First-principles data

At the r²SCAN+rVV10 level, aniline adsorbed on bare bixbyite In2O3(111) (coverage 0.56 per nm², intact) shows a surface deformation energy of 0.12 eV, an adsorbate strain energy (distortion/interaction analysis) of 0.02 eV, an interaction term of the adsorption energy, with adsorbate and surface in their deformed geometries of -1.93 eV and a dispersion component of the adsorption energy from the nonlocal correlation functional of -0.52 eV.
At the HSE06 on r²SCAN geometries level, an O atom (bonded to 2 In, 1 Ga and 1 Zn; 3.79 Å from the defect) at an O vacancy holding one H (charge -1; as H on metal; the missing O was bonded to 1 In and 2 Zn; nearest metals Zn at 1.9 Å, Zn at 2.2 Å, In at 2.4 Å, In at 2.8 Å and Zn at 3.1 Å) in a-InGaZnO (In:Ga:Zn = 2:1:3) (remark: such values missed their lab check; a learned potential made the glass; it may ionize in a larger cell; metals trap two of the electrons, and in HSE06 such forms are almost never as stable as charge +1) shows a C_Q (e²qQ/h) of ¹⁷O of 3.41 MHz.
According to PBEsol, (Y, Li) co-doped rutile TiO2 (2 Ti-site Y and 2 interstitial Li in 8 f.u.) (lowest arrangement found, stress-free, space group Ima2, the ideal rutile cell's axes a ≤ b, single domain at 0 K and fixed strain) (remark: the same calculation in r2SCAN+rVV10 missed its lab check; functionals disagree over twofold along one direction; functionals disagree on how polar it is; the cell is polar, so this may be a frozen ferroelectric's response; undoped rutile TiO2 comes out much too soft) has an orientationally averaged static dielectric constant of 41.4, an a-axis static dielectric constant of 37.0, a b-axis static k value of 37.0 and a zero-frequency relative permittivity for E ∥ c of 50.0.
According to PBEsol, tetragonal Hf0.5Zr0.5O2 (P42/nmc) whose cation sites are 6.25% La and 6.25% Y and whose O sites are 3.12% vacant for charge compensation (stress-free, one quasi-random Hf14Zr14La2Y2O62 cell) (remark: not checked against measurements) has a calculated VBM–CBM gap (counting any defect levels) of 4.10 eV.
According to rev-vdW-DF2, AlHF adsorbed on Ru(0001) has an adsorbate net charge from Bader charge analysis of 0.74 e, a work function change upon adsorption at one adsorbate per 1.02 nm² of 0.44 eV and a highest unscaled harmonic adsorbate frequency ω_max of 1728 1/cm.
According to r²SCAN-D4//ωB97X-D3(BJ), the gas-phase ligand exchange HfF4 + Al(C2H5)3 → Hf(C2H5)F3 + Al(C2H5)2F (remark: not checked against measurements; one step's saddle wasn't found in DFT) has a TS enthalpy at 298 K relative to separated reactants (singlet pathway, step 2 of 2) of -49.1 kJ mol⁻¹.
At the TASK on r²SCAN geometries level, SiGe (F-43m) with B on 3.12% of the Si sites (7.3×10²⁰ cm⁻³) (ordered alloy, periodic array of neutral dopants, at the undoped r2SCAN lattice, no spin-orbit coupling) (remark: not checked against measurements) shows a number of mobile holes per impurity atom of 1.
According to scalar-relativistic r²SCAN, a single gas-phase pair of neutral Sr and Sn atoms (lowest electronic state found) has a HOMO energy at 1.3 Å of -3.69 eV, a HOMO energy at 1.4 Å of -3.61 eV, a HOMO energy at 1.5 Å of -3.53 eV, a HOMO energy at 1.6 Å of -3.45 eV, a HOMO energy at 1.8 Å of -3.27 eV and a HOMO energy at 2 Å of -3.09 eV.